Simulation summary

| formula | method | result |
|---|---|---|
| tetragonal Mo2N(101)/HfO2(011) [Pbca] | r2SCAN+rVV10 | shortest film–substrate distance 2.08 Å; interface dipole potential step ΔV 0.376 eV |
| hexagonal La(0001)/cubic PbF2(111) | r2SCAN+rVV10 | shortest film–substrate distance 2.21 Å; interface dipole potential step ΔV -0.464 eV |
| 3C-Ag(111)/cubic Cu3NbS4(110) | r2SCAN+rVV10 | shortest film–substrate distance 2.51 Å |
| Pnma YCuS2(100) on Fd-3m Si(111), fit 4 | r2SCAN+rVV10 | shortest film–substrate distance 2.19 Å |
| B2 TmTl(100)/tetragonal Pb2ZrTiO6(110) [perovskite (100)] | r2SCAN+rVV10 | shortest film–substrate distance 2.09 Å; interface dipole potential step ΔV 0.968 eV |
| Fm-3m Ni(100) on P2/c InTaO4(11-1) | r2SCAN+rVV10 | shortest film–substrate distance 1.91 Å; interface dipole potential step ΔV 0.156 eV |
| TiSi2(001) [Fddd]/tetragonal ZnSiAs2(110) | r2SCAN+rVV10 | shortest film–substrate distance 2.40 Å; interface dipole potential step ΔV -0.847 eV |
| cubic HfC(100)/hexagonal WSe2(0001) | r2SCAN+rVV10 | shortest film–substrate distance 3.08 Å; interface dipole potential step ΔV 0.0988 eV |
| monoclinic MoO2(10-1)/orthorhombic AlGaN2(100) [wurtzite (11-20)] | r2SCAN+rVV10 | shortest film–substrate distance 1.76 Å; interface dipole potential step ΔV 1.62 eV |
| hexagonal NbN(10-10)/vacancy-ordered double perovskite Cs2ZrCl6(100) | r2SCAN+rVV10 | shortest film–substrate distance 3.17 Å; interface dipole potential step ΔV 0.299 eV |
| orthorhombic Y3Ge5(011)/cubic ZnAl2O4(100) | r2SCAN+rVV10 | shortest film–substrate distance 2.01 Å |
| face-centered cubic Al(100)/orthorhombic CaTiO3(010) | r2SCAN+rVV10 | shortest film–substrate distance 1.82 Å; interface dipole potential step ΔV 2.78 eV |
| zinc-blende BN(110)/trigonal GeO2(10-10), lattice match 3 | r2SCAN+rVV10 | shortest film–substrate distance 1.41 Å; interface dipole potential step ΔV -1.51 eV |
| face-centered cubic Al(100)/tetragonal BaHfN2(001) | r2SCAN+rVV10 | shortest film–substrate distance 1.82 Å; interface dipole potential step ΔV 2.32 eV |
| chalcopyrite MgGeP2(001)/orthorhombic SrBi2Ta2O9(100) | r2SCAN+rVV10 | shortest film–substrate distance 1.86 Å |
| C15 PrPt2(111)/tetragonal PbTiO3(100) | r2SCAN+rVV10 | shortest film–substrate distance 2.45 Å; interface dipole potential step ΔV -0.350 eV |
| cubic HfN(100)/orthorhombic SiSe2(110) | r2SCAN+rVV10 | shortest film–substrate distance 2.71 Å; interface dipole potential step ΔV -1.53 eV |
| tetragonal Cu2HgGeS4(001)/rhombohedral LaAlO3(01-12) | r2SCAN+rVV10 | shortest film–substrate distance 1.88 Å |
| cubic TiN(100)/cubic Rb2Te(111) | r2SCAN+rVV10 | shortest film–substrate distance 3.04 Å; interface dipole potential step ΔV 1.52 eV |
| CrB-type NiB(010)/orthorhombic Ca2SnO4(111) | r2SCAN+rVV10 | shortest film–substrate distance 1.94 Å; interface dipole potential step ΔV 1.85 eV |
| face-centered cubic Pb(100)/orthorhombic Ca2Ge(001) | r2SCAN+rVV10 | shortest film–substrate distance 2.79 Å; interface dipole potential step ΔV 1.12 eV |
| cubic TiRu(100)/orthorhombic Ba2PdF6(100) | r2SCAN+rVV10 | shortest film–substrate distance 1.93 Å; interface dipole potential step ΔV -0.862 eV |
| MgCu2-type NdPt2(100)/tetragonal WO3(001) | r2SCAN+rVV10 | shortest film–substrate distance 2.33 Å; interface dipole potential step ΔV -3.25 eV |
| hexagonal YSi2(10-11)/cubic Si(110) | r2SCAN+rVV10 | shortest film–substrate distance 2.32 Å; interface dipole potential step ΔV -0.901 eV |
| hexagonal MoS2(0001)/cubic Cu3NbS4(110) | r2SCAN+rVV10 | shortest film–substrate distance 2.20 Å |
| R3m Ga3PO7(11-20) on Fm-3m RbBr(100) | r2SCAN+rVV10 | shortest film–substrate distance 2.34 Å |
| cubic TiN(100)/orthorhombic Rb2PtS2(011) | r2SCAN+rVV10 | shortest film–substrate distance 2.90 Å; interface dipole potential step ΔV 1.40 eV |
| cubic TiC(100)/tetragonal ScVO4(110) | r2SCAN+rVV10 | shortest film–substrate distance 1.79 Å; interface dipole potential step ΔV -0.446 eV |
| tetragonal TiAl3(001)/tetragonal TmOI(001), lattice match 2 | r2SCAN+rVV10 | shortest film–substrate distance 3.31 Å; interface dipole potential step ΔV 0.850 eV |
| L12 NbRh3(110)/cubic Y2O3(110) | r2SCAN+rVV10 | shortest film–substrate distance 1.96 Å; interface dipole potential step ΔV 2.25 eV |
| Im-3 IrSb3(110) on Fd-3m Si(110) | r2SCAN+rVV10 | shortest film–substrate distance 2.28 Å |
| hexagonal TaB2(10-11)/cubic ZnS(110) | r2SCAN+rVV10 | shortest film–substrate distance 1.91 Å; interface dipole potential step ΔV -0.0631 eV |